DFT results

[PET-MAD-S 1.6 (machine-learned potential)] VMoPt4 (Pmmm), on the lattice of NbMoPt4: lowest optical-branch frequency at the BZ center (negative for an imaginary mode) = 67.05 cm-1
[SevenNet-l3i5 (machine-learned potential)] Hf2RuAu (Fm-3m), in the Hf2RuCu lattice: lowest optical-branch frequency at the BZ center (negative for an imaginary mode) = 55.90 cm-1
[MACE-MPA-0 (machine-learned potential)] HgCd4S2Te3 (R3m): lowest optical-branch frequency at the BZ center (negative for an imaginary mode) = 20.81 cm-1
[DFT-r2SCAN] HgCd3Te4 (Pmm2): lowest optical-branch frequency at the BZ center (negative for an imaginary mode) = 22.52 cm-1, Tr(κL)/3 at 300 K = 1.682 W/(m K), average lattice thermal conductivity of the isotopically pure crystal at 300 K = 1.690 W/(m K)